Formula, Space group, Method, Remark, "E − E(Amm2 order, 100% unlike pairs) [meV atom⁻¹]"
V2CrRh5, Cm, OFR2, doubtful: it includes the strain energy of another functional's geometry, 39.37